First-principles data

The reaction O-H* + MoOCl4 → O-MoOCl3* + HCl on OH-terminated amorphous SiO₂ (4.1 OH nm⁻²) (1.45 nm² supercell) was studied in optB88-vdW//r2SCAN+rVV10 (remark: not checked against measurements; one patch of a glass that a learned potential made; the slab has a lower form), where its energy change of reaction from isolated reactants to adsorbed products equals -0.47 eV, its overall reaction energy, separated reactants to separated products equals -0.03 eV, its ΔE_rxn (separated reactants → separated products, surface annealed) equals -0.50 eV and its by-product desorption energy equals 0.44 eV.
Within harmonic transition-state theory on rev-vdW-DF2, the elementary step Ti(NH₃)I₃* → Ti(NH₂)I₃* + H* at the N/Ti-terminated (100) surface of TiN (remark: this method missed its lab check on barriers) is found to have a log10(k_1/s⁻¹), forward step, T = 200 °C of 8.7, a log10(k_1/s⁻¹), forward step, T = 300 °C of 9.3, a log10(k_1/s⁻¹), forward step, T = 400 °C of 9.8 and a log10 of the site-normalized backward rate constant in s⁻¹ at unit coverages, 300 °C of 4.0.
Within harmonic transition-state theory on optB88-vdW//rev-vdW-DF2, CH₃CHNCH₃(ads) → CH₃CNCH₃(ads) + H(ads) on Si-terminated RhSi(011) (MnP type, axes b < a < c) (remark: the same calculation in rev-vdW-DF2 missed its lab check on barriers) is found to have a log10(k_1/s⁻¹), forward step, T = 200 °C of 4.7, a log10(k_1/s⁻¹), forward step, T = 300 °C of 6.0, a log10(k_1/s⁻¹), forward step, T = 400 °C of 6.9, a log10 of the site-normalized backward rate constant in s⁻¹ at unit coverages, 300 °C of 5.7 and a log10 of the reactive sticking coefficient at 300 °C of 0.0.
A Zn atom (neighbours O at 1.97, 2.00 and 2.01 Å; H at 1.72 Å; nearest metal Zn at 2.77 Å; 1.72 Å from the defect) at interstitial H (charge -1; as H on metal; nearest metals Zn at 1.7 Å, Zn at 1.8 Å, Ga at 3.0 Å, Ga at 3.0 Å and Zn at 3.2 Å) in non-crystalline InGaZnO₄ was studied in r²SCAN (remark: not checked against measurements; a learned potential made the glass; usually not the lowest form at this charge; without the cell's charged background, about 0.2 eV higher per unit of positive charge; with the core hole its sign may differ), where its Zn 1s binding energy shift without final-state effects, relative to the Zn average in the defect-free film equals 0.24 eV and its initial-state chemical shift of the Zn 1s XPS binding energy from the same atom's defect-free value equals 0.20 eV.
C40 niobium disilicide ((101̄1)-oriented single crystal, current direction [1̄21̄0], completely diffuse boundary scattering at the surfaces) was studied in r2SCAN + a Boltzmann size-effect model (remark: not checked against measurements; its bulk resistivity comes from a calculation that missed its lab check), where its line resistivity at 295 K (5 nm CD, aspect ratio 1) equals 71.2 micro-ohm cm, its line resistivity at 295 K (10 nm CD, aspect ratio 1) equals 55.8 micro-ohm cm and its line resistivity at 295 K (20 nm CD, aspect ratio 1) equals 47.8 micro-ohm cm.
V_N near the Al₂O₃/GaN(0001) interface (0.9 Å into the GaN from interface 2, the N face, (000-1), of GaN against Al2O3, total charge +2, reaction: H in the N vacancy → the vacancy + H on a nearby anion) was studied in r2SCAN + harmonic transition-state theory (remark: one path at one site in one model; the products have a lower arrangement; only H's modes are counted; no tunnelling; not checked against measurements), where its ratio of reverse rate constants for H and D, k_r(H)/k_r(D), at 125 °C equals 4.2 and its ratio of reverse rate constants for H and D, k_r(H)/k_r(D), at 400 °C equals 2.5.
Within r2SCAN+rVV10, HBr adsorbed on bare GaAs(110) (coverage 0.74 per nm², intact) (remark: at best metastable, as a reacted form is lower in r2SCAN+rVV10) is found to have a distortion energy of the surface on adsorption of 0.03 eV, a deformation energy of the adsorbate of 0.00 eV, an E_int between the deformed adsorbate and surface of -0.42 eV, an E_c^nl contribution to E_ads of -0.15 eV, a change in zero-point energy upon adsorption of 0.03 eV and a harmonic wavenumber of the highest-frequency adsorbate mode of 2546 cm-1.
initially bare NiO(100), after replacing 0.7 O per nm² by 2 Cl each (1.38 nm² surface cell) was studied in r2SCAN+rVV10, where its change in vacuum level on surface modification, aligned to the potential in the slab interior equals 0.76 eV.